{"formula": "HfZrO4 (hafnium zirconate)", "sg": "Pc, no. 7", "case": "gallium substituting for hafnium complexed with a vacant oxygen site (GaHf–VO), polar orthorhombic phase, Hf and Zr in alternate (001) planes, charge -2, spin 1/2, on the O site with 2 Hf and 1 Zr at a mean 2.11 Å, about C1 symmetry, nucleus: O with 2 Hf at 2.11 to 2.25 Å and 2 Zr at 2.16 to 2.20 Å, 2.2 Å from the atom with the most spin", "xc": "r2SCAN on HSE06 geometries", "remark": "in a test radical the isotropic part was over 25% off the all-electron value", "¹⁷O isotropic hyperfine coupling constant [MHz]": -11.4, "¹⁷O dipolar hyperfine coupling T (A∥ = a_iso + 2T) [MHz]": -5.33}
{"formula": "bare AlN (10-10) surface", "case": "reaction N2H4(g) → NH2* + NH2* (dissociative adsorption; NH2 goes to the Al atom and NH2 to the N atom) at two top atoms that face each other across a trough (bare Al and bare N), A_cell = 1.23 nm²", "xc": "r2SCAN+rVV10", "remark": "this method missed its lab check on barriers", "E(TS) − E(adsorbed reactants) [eV]": 2.56, "ETS relative to the separated reactants [eV]": -0.20, "activation energy of the backward reaction [eV]": 2.07}
{"formula": "β-Ga2O3 (space group C2/m) doped with 3.2×10²¹ cm⁻³ Se (5.56% substitution on the O sublattice)", "case": "periodic neutral dopants, site beside 3 Ga (1 of them tetrahedral), r2SCAN lattice of the undoped material, SOC not included", "xc": "LAK on r2SCAN geometries", "remark": "not checked against measurements", "impurity scattering potential for electrons (rms matrix element times cell volume) at q = 0.87 Å⁻¹ and 1.74 eV from the conduction band edge [eV Å³]": 16}
{"formula": "vapor-phase conversion of MoO2Br2 and GeH4 into MoH(O)2Br and GeH3Br by exchange of ligands", "xc": "ωB97X-D3(BJ)", "d(Mo-Br) for the reacting bond of reactant 1 [Å]": 2.38, "Mayer bond order of the reacting Mo-Br bond in the first reactant": 1.03, "net charge on the Mo atom in reactant 1 by Hirshfeld partitioning [e]": 0.83, "bond distance d(Ge–H) (reactant 2, reacting bond) [Å]": 1.53, "Mayer's bond order for the reacting germanium-hydrogen bond in the second-listed reactant": 0.96, "Hirshfeld charge on Ge in the second reactant [e]": 0.24}
{"formula": "non-crystalline InGaZnO4 formed by cooling at 270 kelvin per picosecond", "case": "In atom (neighbours O at 2.12, 2.14, 2.16, 2.19, 2.27 and 2.34 Å; nearest metal Zn at 2.89 Å; 4.63 Å from the defect) at an O vacancy with one H 3.0 Å away (charge 0; as H on metal; the missing O was bonded to 1 In, 1 Ga and 1 Zn; the metals nearest to the vacant site are Zn at 1.7 Å, In at 2.1 Å, Ga at 2.5 Å, Zn at 3.2 Å and Zn at 3.5 Å)", "xc": "LAK on r2SCAN geometries", "remark": "a learned potential made the glass; this form is never the stable one in HSE06", "integrated s spin density within the atom's PAW sphere [electrons]": 0.002, "p component of the local spin magnetization in the PAW sphere [electrons]": 0.000, "on-site d spin population (PAW sphere) [electrons]": 0.000}
{"formula": "OH-terminated α-cristobalite SiO2(101) with 4.9 single Si-OH groups per nm²", "case": "band of the Mo-Cl stretch of Cl bonded to Mo (one mode per cell) at the reacting site after the step O-MoCl4* + AlEt3 → O-MoEtCl3* + AlEt2Cl (earlier: MoCl5 binds at O-H and loses Cl as HCl), 1.6 nm² per periodic cell", "xc": "r2SCAN+rVV10", "remark": "not checked against measurements; the product may have lower forms; less sure, as it couples to atoms that were held", "IIR per cell (E ⊥ surface) [km/mol]": 12}
{"formula": "NiSi2 (nickel disilicide)", "sg": "Fm-3m, no. 225", "case": "titanium impurity atoms dissolved, element-rich limits at μi = μi(pure element) or where a vacancy formation energy reaches zero, other compounds neglected", "xc": "RPBE on r2SCAN geometries", "remark": "not checked against measurements; this route is in doubt", "equilibrium Ea for interstitial diffusion from the ground-state site, Ni-rich [eV]": 4.81, "equilibrium Ea for interstitial diffusion from the ground-state site, Si-rich [eV]": 4.35}
{"formula": "cubic yttrium sesquioxide", "case": "nitrogen substituting for oxygen complexed with nitrogen substituting for oxygen (NO–NO), charge +1, spin 1/2, about C2 symmetry, nucleus: Y with 4 O at 2.25 Å and 2 N at 2.27 Å, 2.27 Å from the atom with the most spin", "xc": "PBEsol on HSE06 geometries", "remark": "the isotropic part lacks core polarization", "isotropic hyperfine constant a of yttrium-89 [MHz]": 4.87, "Y-89 axial HFCC b (A∥ = a_iso + 2b) [MHz]": -0.11}
{"formula": "the reaction N2H4* → NH2NH* + H* on Mo(321) precovered with 1.2 PhEt per nm²", "case": "1.67 nm² cell, PhEt: ethylbenzene", "xc": "optB88-vdW//rev-vdW-DF2", "remark": "the same calculation in rev-vdW-DF2 missed its lab check on clean surfaces' barriers; any barrier to entering the layer is left out", "transition-state level on the energy profile, with the gas-phase reactant as zero [eV]": -1.14}
{"formula": "pristine Cu(111)", "case": "W atom (in Cl3W; bonded to 3 Cl, and to 4 Cu of the surface) of the adsorbed product of the step WCl4* → WCl3* + Cl* (earlier: WCl5 dissociates at its bond to Cl), surface concentration Γ = 1.14 nm⁻²", "xc": "PBEsol ΔSCF on r2SCAN+rVV10 geometries", "remark": "not checked against measurements; the product may have lower forms; about the mean of a spin-split line; less sure for a transition metal in a compound", "XPS chemical shift of W 4f7/2 vs. W bonded to 6 F in WF6(g) (adsorbate-free surface work function added) [eV]": -8.14}
{"formula": "(Nd, Al) co-substituted perovskite BaTiO3 (2 Nd on Ba sites and 2 Al on Ti sites per 8 formula units)", "case": "monoclinic Cm, one special quasirandom structure, stress-free, pseudocubic axes a ≤ b ≤ c", "xc": "DFT-LDA", "remark": "not checked against measurements; includes local shifts around the defects", "average polar shift of Ti in the a direction [Å]": 0.008, "average polar displacement of Ti along b [Å]": 0.034, "average polar shift of Ti in the c direction [Å]": 0.034}
{"formula": "gaseous Hf(NMe2)2", "case": "name: bis(dimethylamido)hafnium", "xc": "G0W0@ωB97X-D3(BJ)//ωB97X-D3(BJ)", "remark": "not checked against measurements", "ionisation energy of occupied level 1, counted from the highest, degenerate levels grouped [eV]": 5.9, "ionisation energy of occupied level 2, counted from the highest, degenerate levels grouped [eV]": 8.4, "ionisation energy of occupied level 3, counted from the highest, degenerate levels grouped [eV]": 8.8, "ionisation energy of occupied level 4, counted from the highest, degenerate levels grouped [eV]": 11.2, "ionisation energy of occupied level 5, counted from the highest, degenerate levels grouped [eV]": 11.5, "ionisation energy of occupied level 6, counted from the highest, degenerate levels grouped [eV]": 13.2}
{"formula": "rutile germanium(IV) oxide", "sg": "P42/mnm, no. 136", "case": "vacant germanium site complexed with interstitial hydrogen (Va_{Ge}–H_{i}), charge -3, Cs symmetry, local vibrational mode: the 2nd highest of 2, a bend or wag of H across its bond to O", "xc": "r2SCAN meta-GGA", "harmonic frequency ω [cm⁻¹]": 1220, "harmonic LVM frequency ω after D-for-H substitution at the defect [cm⁻¹]": 940, "¹⁸O-labelled mode wavenumber in the harmonic approximation (label replacing one ¹⁶O at 0.99 Å from the H of the defect) [cm⁻¹]": 1213}
{"formula": "nickel interstitial in amorphous LaAlO3", "case": "q = +2 e, averaged over the simulation cells", "xc": "r2SCAN meta-GGA", "remark": "a learned potential made the glass", "Bader charge of Ni in the initial-state minimum before the hop [e]": 1.10, "total spin moment at the initial state (IS) of the hop [μ_B]": 1, "minimum Ni–neighbour separation at the beginning of the migration path [Å]": 1.89, "initial-state strain energy of the glass matrix for migration [eV]": 3.66}
{"formula": "Si(100)-(2×1):Cl with one Cl per dimer atom", "case": "etch step (*Si)2(*SiCl)SiCl + CF3(g) → (*Si)2SiCl(CF3) + *SiCl• (CF3• breaking the Si-Si dimer bond), A_cell = 1.18 nm²", "xc": "HSE06-D3(BJ)//r2SCAN+rVV10 with a ωB97M-V cluster correction", "remark": "r2SCAN+rVV10 missed its lab check on barriers; a lower path may exist; semilocal DFT tends to lower or remove radicals' barriers", "E(TS) − E(adsorbed reactants) [eV]": 0.93, "barrier height relative to the separated reactants [eV]": 0.78, "reverse activation barrier [eV]": 1.14, "overall activation energy (maximum energy increase from any state to any subsequent state) [eV]": 0.93}
{"formula": "C", "sg": "Fd-3m", "case": "Mg on C's site next to Sn on C's site, in its lowest form at each charge", "xc": "DD-r2SCAN", "P_min (q = 0), lowest principal value of the elastic dipole tensor Pij (P > 0 for expansion) [eV]": 32.9, "middle principal value of the elastic dipole tensor Pij at q = 0 (positive = expands the crystal) [eV]": 82.4, "P1 in the 0 charge state (elastic dipole principal values ordered P1 ≥ P2 ≥ P3, positive for dilatation of the crystal) [eV]": 82.4}
{"formula": "aqueous conversion of [Hf(C2H4NO2)(OH)2(H2O)3]⁺ (pentagonal bipyramidal, singlet, ligand bound by 1 amine N and 1 carboxyl O) to [Hf(C2H5NO2)(OH)3(H2O)]⁺ (octahedral, singlet, ligand bound by 2 carboxyl O, protonated at amine N)", "case": "balanced by liquid water; ligand, in any protonation state: glycinate", "xc": "LC-ωPBE-D3(BJ)/SMD//B3LYP-D4 with no outer waters", "remark": "not checked against measurements", "standard free energy change ΔG° at 25 °C [kJ mol⁻¹]": 2.4}
{"formula": "bixbyite diindium trioxide", "case": "interstitial hydrogen complexed with an oxygen self-interstitial (H_{i}–O_{i}), net magnetization 1 μB (q = 0), 0 μB (q = -1)", "xc": "HISS", "remark": "one charge is never the lowest (negative U); this method missed its lab check", "(0/-) defect level above the top of the valence band [eV]": 2.08, "(0/-) defect level below the bottom of the conduction band [eV]": 1.47}
{"formula": "amorphous mixed oxide of indium, gallium and zinc in the atomic proportions 3:1:2", "case": "O atom (bonded to 2 In and 1 Zn; to 3 In and 1 Zn without the defect; 1.53 Å from the defect) at interstitial H (charge +1; as a hydroxyl; nearest metals Ga at 2.3 Å, In at 2.7 Å, In at 2.7 Å, In at 2.9 Å and In at 2.9 Å)", "xc": "r2SCAN meta-GGA", "remark": "such values missed their lab check; a learned potential made the glass; includes a lasting rearrangement of the glass", "¹⁷O NMR quadrupolar coupling parameter C_Q [MHz]": 2.77, "ηQ": 0.55}
{"formula": "beta-trisilicon tetranitride", "case": "carbon substituting for nitrogen complexed with a vacant nitrogen site (CN–VN), 3-fold Si-coordinated N site (mean distance 1.74 Å) and 3-fold Si-coordinated N site (mean distance 1.74 Å), total magnetic moment 0 μB for q = -2 and 1 μB for q = -3", "xc": "r2SCAN + one-dimensional multiphonon theory with HSE06 coupling", "remark": "the pair isn't bound at some charges; the repulsion is overstated; depends on where the coupling is taken; such values missed their lab check badly, and real capture can be far faster", "direct nonradiative multiphonon electron capture cross section at T = 300 K, initial charge state -2 [cm²]": 1.2e-24}
{"formula": "bare C54-phase TiSi2(001)", "case": "N atom (in C9H17N2Zr; bonded to 2 C and Zr) of reacted ZrCp(NMe2)3 (split into C9H17N2Zr (on Si and Ti) and C2H6N (on Ti)), surface concentration Γ = 0.64 nm⁻²", "xc": "r2SCAN on r2SCAN+rVV10 geometries", "remark": "the thin slab distorts; the surface is metastable, as it has a lower form; other products may be lower", "N Bader charge (ground state) [e]": -1.21, "final-state Bader charge of N, including the core-hole charge [e]": -1.18, "adsorbate's uptake of Bader electrons in response to core ionisation (overstates the charge transfer)": 0.68}
{"formula": "initially bare TiN(111), ending in Ti, then modified (N replaced by 3 Cl: 3.2 per nm²)", "case": "recoil ejection of Cl from the surface, PKA: outermost Cl with 3 Cl–Ti bonds to the surface, direction: outward normal, cell: 0.93 nm², temperature: 0 K", "xc": "r2SCAN+rVV10 on r2SCAN geometries", "remark": "not checked against measurements", "energy to remove a neutral Cl atom to infinity without relaxation [eV]": 4.89}
{"formula": "first transition state in the aqueous cleavage of the Ge-O bond of Ge(GeH3)(OH)2-OGeH3 (a cluster model of germanium's native oxide) by H2O2 (keeping its O-O bond)", "case": "3 further explicit waters, etchant at 1 mol/L, associative path; at this point: Ge-O forms and 2 H transfers", "xc": "B3LYP-D4/C-PCM", "Ge(central)–O(leaving) bond length [Å]": 1.847, "abs(ν_imag) [cm⁻¹]": 712, "d(Ge–O) of the forming bond [Å]": 2.120, "attack angle relative to the bond to the leaving group [degrees]": 83}
{"formula": "alpha-aluminum(III) oxide", "case": "tantalum substituting for aluminum (TaAl), net magnetization 1 μB (q = +1), 2 μB (q = 0)", "xc": "r2SCAN meta-GGA", "remark": "such barriers missed their lab check, and real ones can be far lower", "electron capture barrier from Marcus theory (initial charge state +1) [eV]": 0.33}
{"formula": "amorphous mixed oxide of indium, gallium and zinc in the atomic proportions 4:1:1", "case": "nearest metal to an H on metal at interstitial H (charge -1)", "xc": "r2SCAN ΔSCF", "remark": "not checked against measurements; a learned potential made the glass; some sites aren't minima in HSE06; some sites include a lasting rearrangement of the glass; most sites probably have a lower form", "In 3d binding energy shift scatter (1σ, 15 sites where the selected atom is In) [eV]": 0.18}
{"formula": "bare Cu2O(111)", "case": "C atom (in C2H5; bonded to 2 H and C, and to O of the surface) of reacted AlEt3 (split into C4H10Al (on Cu and O) and C2H5O (with O from the slab, with no bond to the surface)), coverage 0.81 per nm²", "xc": "r2SCAN ΔSCF on r2SCAN+rVV10 geometries", "remark": "its lab check passed, but had no case like this; another termination may be more stable; the surface is metastable, as it has a lower form; other products may be lower; less sure, as electrons probably drifted into a level that the hole pulls down", "C 1s binding energy (referenced to the vacuum level of the adsorbate-free surface, calibrated to one measured line) [eV]": 291.76}
{"formula": "HfO2 (hafnium(IV) oxide)", "sg": "Pca21, no. 29", "case": "polar orthorhombic, axes b < c < a, uniaxial tension along [100], other stresses relaxed", "xc": "r2SCAN meta-GGA", "effective elastic modulus of the slowest sound wave at tensile strain ε = 4.4% [GPa]": 49.0}
{"formula": "Ru_2/m-WO3(001) (clean surface)", "case": "lowest-energy structure found, unreacted with the surface", "xc": "HSE06+D3(BJ)//r2SCAN+rVV10", "remark": "the same calculation in r2SCAN+rVV10 missed its lab check; an atom lies within the surface", "cluster binding energy per atom vs. separated adatoms on the surface (positive = bound) [eV]": 0.11, "binding energy of one atom to the rest of the adsorbed cluster, relative to an isolated adatom (positive if bound) [eV]": 0.23, "binding energy per atom relative to free atoms (positive = bound) [eV]": 3.02}
{"formula": "dissociation of adsorbed Ru(CO)4 to adsorbed Ru(CO)3 and CO on the Ru(0001) surface with NH preadsorbed at a coverage of 7.9 nm⁻²", "case": "slab cell with a surface area of 1.02 nm²", "xc": "optB88-vdW//rev-vdW-DF2", "remark": "the same calculation in rev-vdW-DF2 missed its lab check on clean surfaces' barriers; the layer rearranges into a higher form than its reference, and a lower one may exist; the top lies below the separated reactants or products", "transition-state level on the energy profile, with the gas-phase reactant as zero [eV]": -3.25}
{"formula": "CuO bulk phase", "sg": "P21/c", "case": "etch reaction CuO(s) + 2 HCl(g) + TMEDA(g) → CuCl2(TMEDA)(g) + H2O(g) (TMEDA = tetramethylethylenediamine)", "xc": "HSE06-D3(BJ)//r2SCAN+rVV10", "remark": "only r2SCAN+rVV10 has a lab check's verdict; r2SCAN+rVV10 distorts this crystal's cell", "overall reaction energy per removed atom [eV]": -1.39}
{"formula": "the product complex of the gas-phase ligand exchange MoBr4 + AlI3 → MoBr3I + AlBrI2", "case": "triplet", "xc": "ωB97X-D3(BJ)", "r(Al–Br) for the bond made in the reaction [Å]": 2.34, "Mayer bond order of the Al–Br bond formed in the reaction": 0.79}
{"formula": "amorphous In-Zn oxide (In:Zn = 1:1)", "case": "In atom (bonded to 5 O at 2.08 to 2.20 Å), defect-free, quenched sample 6", "xc": "r2SCAN meta-GGA", "remark": "such values missed their lab check, which had only other elements; a learned potential made the glass; the sign means little, as η is near 1", "¹¹⁵In nuclear quadrupole coupling constant (C_Q) [MHz]": 145, "ηQ": 0.92}